With LC-ωPBE-D3(BJ)/SMD//B3LYP-D4, we obtain for the aqueous cleavage of the Si-Si bond of SiH2(OH)-SiH2CH3 (a cluster model of carbon-doped silicon) by OH⁻ (3 extra explicit H2O, [etchant] = 1 M, associative alternative to the lowest pathway found) (remark: this method missed its lab check) a Gibbs energy barrier at 25 °C (largest rise from the reactants or any minimum reached first) of 76.9 kJ/mol.
Calculations on an O atom (bonded to 4 In at 2.12 to 2.22 Å) in amorphous indium gallium zinc oxide with an atomic ratio of In:Ga:Zn = 3:1:2 (quenched, defect-free, sample ID 7) with r²SCAN with semicore states (remark: such values missed their lab check; a learned potential made the glass) yield a quadrupole coupling C_Q of ¹⁷O of -1.98 MHz.
With r²SCAN on r²SCAN+rVV10 geometries, we obtain for the reaction Si-C + H2 → Si-H + H-C of one molecule with one Si-C bond in non-crystalline SiOCN with 11 atom % H (represented by Si₄₀O₄₀N₁₈C₁₀H₁₄) (at the bond with the most stable TS found) (remark: barely checked against measurements; the glass is a bond-switching model; probably about 0.2 eV too low, to judge by coupled cluster on molecules) an activation barrier (from the molecule's lowest state beside the bond) of 1.79 eV.
Calculations on a Zn atom (neighbours O at 1.92, 1.92 and 2.00 Å; nearest metal Ga at 2.68 Å; 1.82 Å from the defect) at an O vacancy (charge +1; the missing O was bonded to 1 Ga and 2 Zn; nearest metals Ga at 1.6 Å, Zn at 1.8 Å, Zn at 2.3 Å, Ga at 3.1 Å and Ga at 3.5 Å) in amorphous oxide of Ga and Zn in the atomic ratio 1:1 with r2SCAN meta-GGA (remark: a learned potential made the glass; this form is never the stable one in HSE06) yield a net s spin on the atom (in its PAW sphere) of 0.018 electrons, a net p spin on the atom (in its PAW sphere) of 0.039 electrons and a net d spin on the atom (in its PAW sphere) of 0.023 electrons.
With r²SCAN + T-matrix and Boltzmann transport, we obtain for Ge substituting for Ga (Ge_Ga) in zinc-blende GaAs in #216 (defects of charge +1 at 1 × 10²⁰ cm⁻³, no scattering by free electrons or holes) (remark: this method missed its lab check on dopants that give free carriers; the defect's scattering is probably a little low) a mean phonon-defect scattering rate (0.5 THz) of 0.0010 ns⁻¹, a mean phonon-defect scattering rate (1 THz) of 0.018 ns⁻¹, a mean phonon-defect scattering rate (1.5 THz) of 0.16 ns⁻¹, a mean phonon-defect scattering rate (2 THz) of 2.2 ns⁻¹, a mean phonon-defect scattering rate (3 THz) of 5.5 ns⁻¹ and a mean phonon-defect scattering rate (4 THz) of 0.87 ns⁻¹.
Calculations on the aqueous equilibrium [NbOF2(OH)(H2O)2] + HF ⇌ [NbOF3(H2O)2] + H2O with r²SCAN-D4/SMD//B3LYP-D4 with 12 explicit outer waters (remark: not checked against measurements, and ωB97M-V/SMD's mean absolute error on binding constants is 1.8 log units) yield a log10 of the equilibrium constant at 25 °C of 2.0.
With r²SCAN+rVV10//rev-vdW-DF2, we obtain for CH₂C(CH₂)CH₂O* → CH₂C(CH₂)CHO* + H* on Ru(0001) (remark: the same calculation in rev-vdW-DF2 missed its lab check) an activation barrier from the adsorbed reactant of 0.47 eV.
Calculations on gaseous Co(NH2NH)Cl with ωB97M-V//ωB97X-D3(BJ) yield a ground-state spin multiplicity of 4.